First-principles data

At the DFT (r2SCAN) level, the (10-11) surface of Sc2SnP [P63/mmc] shows a surface energy of 1.11 J/m².

According to DFT (r2SCAN), the (111) surface of Y3Co2Ge7 [Cmmm] (no spin) has a surface energy of 1.17 J/m².

According to DFT (r2SCAN), the (101) surface of RuSi2 [Cmce] has a surface energy of 1.67 J/m².

At the DFT (r2SCAN) level, the (411) face of tetragonal PdPt$_8$ intermetallic [I4/mmm] shows a surface energy of 1.85 J/m².